EuFeOSe (Cmc21) | r2SCAN meta-GGA | electron effective mass along c 0.77 m₀ | electron mass parallel to the a-axis 1.5 m₀ | effective electron mass in the b direction 9.6 m₀